DFT results

crystal & symmetry & functional & formation energy [eV per atom] \\
\hline
AuPd14Te & #38 & r2SCAN & 0.0 \\